monoclinic HfO2(-111) chlorinated to 2.3 Cl/nm² at terminal sites and 6.9 Cl/nm² at bridging sites, methoxo(methyl)bis(methylcyclopentadienyl)hafnium adsorbed, surface cell area 1.31 nm² by transition-state theory on HSE06-D3(BJ)//r2SCAN+rVV10 (remark: not checked against measurements; includes the strain of a crowded layer) → Arrhenius activation energy of molecular desorption at 250 °C 0.84 eV, lg(k_des/s⁻¹), molecular desorption, T = 150 °C 8.6, lg(k_des/s⁻¹), molecular desorption, T = 250 °C 10.6, lg(k_des/s⁻¹), molecular desorption, T = 350 °C 11.8, lg(k_des/s⁻¹), molecular desorption, T = 450 °C 12.8
pristine TiN(100), reaction [C5H7O2]* + MoF6 → F* + [C5H7O2]MoF5* at a full inhibitor layer of acetylacetone (enol) (bound by Hacac → C5H7O2* + ½ H2; 3.4 per nm²), cell footprint 1.78 nm², gas pressure set to 10 Pa by transition-state theory on r2SCAN+rVV10 (remark: not checked against measurements; each molecule is taken to wait as the bound ion; from a constrained structure, not a true saddle; its electronic state is in doubt; the adsorbed precursor is ionized, so this holds only at about one per cell; the final products' energy is unknown; with estimated vibrations) → log10 of net reaction events per site per second at 250 °C, disregarding competing reactions -16.4, log10 of net reaction events per site per second at 400 °C, disregarding competing reactions -10.3, log10 of net reaction events per site per second at 550 °C, disregarding competing reactions -6.5